Simulation summary

RPBE run on substitutional S on Al sites at the (112)[1-10] symmetric tilt grain boundary of θ-phase CuAl2, one solute atom per 0.83 nm² (remark: not checked against measurements) finished: energy change on moving the solute from a substitutional site in bulk CuAl2 to the most stable segregation site = -0.42 eV